r2SCAN+SOC run on Ca2Cu4PtGe3 (C222), As substituting for Ge (4-fold site), 1 in 9 finished: density of states within about 0.4 eV of the Fermi level = 0.376 states/eV per atom
r²SCAN run on V7Cr (#139) finished: density of states within about 0.4 eV of the Fermi level = 1.479 states/eV per atom